Computed values

Li$_{2}$TaNbS$_{6}$ (space group No. 146) by PET-MAD-S 1.6 (machine-learned potential) → minimum optical phonon frequency ω$_{min}$ at the Γ point (imaginary modes negative) 80.99 cm⁻¹
WTaCN (space group No. 6), (001) biaxial strain, ε = +3% by SevenNet-0 (machine-learned potential) → energy difference ΔE with respect to the unstrained lattice 24.80 meV/atom, average in-plane stress (tensile positive) 8.307 GPa
ZrSnO$_{4}$ (space group No. 30), constrained to the TiSnO$_{4}$ lattice by r2SCAN → average electron effective mass 0.61 m₀
NbTaSi$_{4}$ (space group No. 51) by SevenNet-0 (machine-learned potential) → minimum optical phonon frequency ω$_{min}$ at the Γ point (imaginary modes negative) 50.49 cm⁻¹
Cu2H2OS (space group Pm), -0.8% biaxial strain in the (001) plane by optB88-vdW (remark: doubtful: it relaxed to a cell whose proportions differ from the given one's by over 8%) → energy difference ΔE with respect to the unstrained lattice 0.330 meV/atom, average in-plane stress (tensile positive) -0.355 GPa
SnGeBi$_{4}$Se$_{8}$ (space group No. 12) by rVV10 (remark: without LO-TO splitting) → ω$_{max}$(Γ) 169 cm⁻¹
ZnSnO$_{2}$ (space group No. 6), P = 16 GPa by r2SCAN → distance from Sn to its farthest first-shell neighbor 2.196 Å, volume change -17.53 %
NbSnS$_{4}$, 2D sheet by PBEsol → density of states within about 0.2 eV of the Fermi energy 0.455 states/eV per atom